Computed values

We ran HSE06 hybrid DFT on a hafnium–hydrogen defect pair (Hf(Al)–H(i)) in 2H-AlN (charge -1, spin 1/2, about C1 symmetry, nucleus: Al with 4 N at 1.88 to 1.90 Å, 3.2 Å from the atom with the most spin) (remark: the isotropic part lacks core polarization) and found that its ²⁷Al Fermi contact coupling A_iso is 26.7 MHz and its ²⁷Al anisotropic hyperfine constant b (A∥ = a + 2b) is 1.15 MHz.